DFT results

| Compound | Symmetry | Case | Method | Remark | Result |
|---|---|---|---|---|---|
| β-Si3N4 | P63/m | O on N's site next to a vacancy of N, on the N site with 3 Si neighbours at a mean 1.73 Å and the N site with 3 Si neighbours at a mean 1.74 Å, net spin 0 μB at charge +2 and 1 μB at charge +1, in a metastable form at charge +1 | HISS | one charge is never the lowest (negative U); the pair isn't bound at some charges; such barriers missed their lab check, and real ones can be far lower | Marcus-theory energy barrier to electron capture, initial charge +2 0.98 eV; classical activation energy for hole capture at charge +1, from the CC diagram 2.14 eV; nonradiative hole capture barrier in the Marcus approximation, charge state +1 before capture 1.78 eV |
| HfN | Fm-3m | In migration by the vacancy mechanism, on Hf's site, paired with a vacancy of Hf, rich limits set by the pure elements or spontaneous vacancies, ignoring other compounds | RPBE on r²SCAN geometries | the same calculation in r2SCAN missed its lab check; diffusion in real samples may be far faster | activation energy of diffusion with equilibrium vacancies, Hf-rich 4.86 eV; activation energy of diffusion with equilibrium vacancies, N-rich 4.09 eV |